With revTPSS, we obtain for ScCo2Al2 (I4/mmm) an electronic density of states near the Fermi level (within about 0.4 eV) of 0.617 states/eV per atom.
With LDA, we obtain for TiTaCo (Fmmm) an electronic density of states near the Fermi level (within about 0.4 eV) of 1.205 states/eV per atom.
With HSE06, we obtain for ScHfN2 (P4/mmm) an electronic density of states near the Fermi level (within about 0.4 eV) of 0.174 states/eV per atom.
Calculations on NiCuRh$_4$W$_2$ (P4/nmm) ((2+2) SL) with PBEsol yield an electronic density of states near the Fermi level (within about 0.4 eV) of 0.717 states/eV per atom.
Calculations on HfRh2AsP (P3m1) (3 + 3 superlattice) with PBEsol yield an electronic density of states near the Fermi level (within about 0.4 eV) of 0.501 states/eV per atom.
With PBEsol, we obtain for SnY$_2$Ge (Amm2) ((1+1) SL) an electronic density of states near the Fermi level (within about 0.4 eV) of 0.527 states/eV per atom, a Voigt–Reuss–Hill shear modulus of 47.35 GPa, an E$_{VRH}$ of 118.3 GPa, a max. Γ phonon freq. (computed cell) of 197.6 cm⁻¹, a ν$_{VRH}$ of 0.249 and a longitudinal sound velocity v$_l$ (polycrystalline) of 4.743 km s⁻¹.
Calculations on IrCoSi (P4/nmm) with r2SCAN (remark: doubtful: a missing or small moment may come from starting with too little spin, or none) yield an electronic density of states near the Fermi level (within about 0.4 eV) of 1.019 states/eV per atom.
Calculations on RuVTa$_2$ (P4/mmm) with r2SCAN yield an electronic density of states near the Fermi level (within about 0.4 eV) of 0.558 states/eV per atom.
Calculations on AlWTa$_2$ (P4/mmm) with HSE06 yield an electronic density of states near the Fermi level (within about 0.4 eV) of 0.404 states/eV per atom, a Voigt–Reuss–Hill shear modulus of 99.66 GPa, an E$_{VRH}$ of 258.4 GPa, an elastic constant C$_{11}$ of 299.2 GPa, an elastic constant C$_{12}$ of 178.5 GPa and an elastic constant C$_{13}$ of 148.4 GPa.
With PBEsol, we obtain for Pd$_2$AlCd (Fm-3m) an electronic density of states near the Fermi level (within about 0.4 eV) of 0.370 states/eV per atom and a max. Γ phonon freq. (computed cell) of 218.6 cm⁻¹.
Calculations on TaZrSiGe$_3$ (Pmm2) ((1+1) SL) with SCAN yield an electronic density of states near the Fermi level (within about 0.4 eV) of 0.463 states/eV per atom.
With LDA, we obtain for lautite (CuAsS) an electronic density of states near the Fermi level (within about 0.4 eV) of 0.100 states/eV per atom.
Calculations on Ge2AsP (Aem2) (2 + 2 superlattice) with LDA yield an electronic density of states near the Fermi level (within about 0.4 eV) of 0.268 states/eV per atom.
Calculations on GaZnNi (P4$_2$/mmc) with SCAN+rVV10 yield an electronic density of states near the Fermi level (within about 0.4 eV) of 0.350 states/eV per atom.
With r2SCAN, we obtain for ScTlCu2O4 (P-3m1) (1 + 1 superlattice) an electronic density of states near the Fermi level (within about 0.4 eV) of 0.380 states/eV per atom.
Calculations on AuTi$_2$ (I4/mmm) with PBEsol yield an electronic density of states near the Fermi level (within about 0.4 eV) of 0.766 states/eV per atom, a Voigt–Reuss–Hill shear modulus of 54.67 GPa, an E$_{VRH}$ of 146.2 GPa, an elastic constant C$_{11}$ of 225.0 GPa, an elastic constant C$_{12}$ of 79.65 GPa and an elastic constant C$_{13}$ of 141.0 GPa.
Calculations on Mg4CoCu3 (P4/mmm) with PBEsol yield an electronic density of states near the Fermi level (within about 0.4 eV) of 0.484 states/eV per atom, a near-E$_F$ spin polarization of -21.83 %, a largest local magnetic moment (spin contribution) of 0.917 Bohr magnetons, a spin-orbit-induced magnetic anisotropy energy (positive for an easy axis) of -0.001 meV per atom, a MAE per unit volume (positive for easy-axis anisotropy) of -0.014 MJ/m³ and an orbital moment of the most magnetic element of 0.084 Bohr magnetons.
Calculations on RuO2 (Pa-3) with r2SCAN yield an electronic density of states near the Fermi level (within about 0.4 eV) of 0.508 states/eV per atom.
Calculations on B2 NiMn (Pm-3m) with r²SCAN-L yield an electronic density of states near the Fermi level (within about 0.4 eV) of 0.651 states/eV per atom, a near-E$_F$ spin polarization of -52.59 % and a largest local magnetic moment (spin contribution) of 3.645 Bohr magnetons.
Calculations on TaMoC2 (P-6m2) (1 + 1 superlattice) with WC yield an electronic density of states near the Fermi level (within about 0.4 eV) of 0.521 states/eV per atom.
Calculations on NbZrC (P3m1) ((1+1) SL) with SCAN+rVV10 yield an electronic density of states near the Fermi level (within about 0.4 eV) of 0.765 states/eV per atom.
Calculations on Ir$_2$SrBa (Pmc2$_1$) with LDA yield an electronic density of states near the Fermi level (within about 0.4 eV) of 0.552 states/eV per atom.
With PBEsol, we obtain for Ga$_2$AuCuTa$_8$ (P42$_1$2) ((2+2) SL) an electronic density of states near the Fermi level (within about 0.4 eV) of 0.684 states/eV per atom.
With r2SCAN, we obtain for Pd$_2$NbTa (Pmma) ((1+1) SL) an electronic density of states near the Fermi level (within about 0.4 eV) of 0.680 states/eV per atom.
With PBEsol, we obtain for Al$_2$PdNiMg$_4$ (P-6m2) ((3+3) SL) (remark: doubtful: the k-mesh, or the interpolation on it, may be too coarse) an electronic density of states near the Fermi level (within about 0.4 eV) of 0.335 states/eV per atom.
Calculations on PtMo (Pmma) with PBEsol yield an electronic density of states near the Fermi level (within about 0.4 eV) of 0.684 states/eV per atom.
Calculations on Ir$_2$NbTiSiGe (P3m1) ((1+1) SL) with MS-PBEl (remark: doubtful: the cells may differ in a second way, such as a distortion that only some of them made, so their differences needn't come from the stated change) yield an electronic density of states near the Fermi level (within about 0.4 eV) of 0.470 states/eV per atom.
Calculations on AuCuTi (P6/mmm) ((2+2) SL) with PBEsol yield an electronic density of states near the Fermi level (within about 0.4 eV) of 0.731 states/eV per atom.
With PBEsol+SOC, we obtain for GaLiCo$_4$Ge$_2$ (P4/mmm) ((1+1) SL) an electronic density of states near the Fermi level (within about 0.4 eV) of 0.603 states/eV per atom.
With revTPSS, we obtain for Ga$_2$Co$_2$Sc (I4/mmm) an electronic density of states near the Fermi level (within about 0.4 eV) of 0.756 states/eV per atom.
Calculations on Pt$_2$Fe$_2$V (C2/m) with r2SCAN (remark: doubtful) yield an electronic density of states near the Fermi level (within about 0.4 eV) of 0.721 states/eV per atom, a near-E$_F$ spin polarization of -32.45 % and a largest local magnetic moment (spin contribution) of 3.003 Bohr magnetons.
With PBEsol, we obtain for W$_2$TiN (P4/nmm) an electronic density of states near the Fermi level (within about 0.4 eV) of 0.584 states/eV per atom.